MoO₂F on the (110) surface of molybdenum / optB88-vdW//rev-vdW-DF2 (remark: the same calculation in rev-vdW-DF2 missed its lab check on binding energies) / ΔG_ads (harmonic approximation, 200 °C, 10 Pa) -3.87 eV / ΔG_ads (harmonic approximation, 300 °C, 10 Pa) -3.59 eV / ΔG_ads (harmonic approximation, 400 °C, 10 Pa) -3.30 eV
AlH₂(hfac)/Ru(0001), hfac: hexafluoroacetylacetonate / rev-vdW-DF2 (remark: this method missed its lab check on binding energies; some starts fell apart, so it may be short-lived) / ΔG_ads (harmonic approximation, 200 °C, 10 Pa) -2.32 eV / ΔG_ads (harmonic approximation, 300 °C, 10 Pa) -2.01 eV / ΔG_ads (harmonic approximation, 400 °C, 10 Pa) -1.70 eV